{"formula": "InGaZnO4 (amorphous, quench rate = 270 K/ps)", "case": "In atom (bonded to 5 O at 2.04 to 2.24 Å) (the lower in coupling of 2 such), quenched structure 3, no defects", "xc": "r²SCAN with semicore states", "remark": "such values missed their lab check, which had only other elements; a learned potential made the glass", "quadrupole coupling C_Q of ¹¹⁵In [MHz]": -253}